Simulation summary

At the optB86b-vdW level, Co<sub>3</sub>Cr<sub>2</sub>Ta<sub>6</sub>V (space group Immm) (remark: doubtful: it includes the strain energy of another functional's geometry) shows a mixing enthalpy with respect to Fm-3m Ta<sub>2</sub>CrCo and Fm-3m Ta<sub>2</sub>VCo of -0.906 meV/atom. At the DFT-PBEsol level, Co<sub>3</sub>CrTa<sub>6</sub>V<sub>2</sub> (space group Immm) shows a mixing enthalpy with respect to Fm-3m Ta<sub>2</sub>CrCo and Fm-3m Ta<sub>2</sub>VCo of 0.218 meV/atom, an isotropic Poisson ratio (VRH) of 0.328, a longitudinal sound speed in the polycrystalline material of 5.011 km/s, a polycrystalline shear wave velocity of 2.536 km/s and a Debye temperature (elastic) of 348.8 K.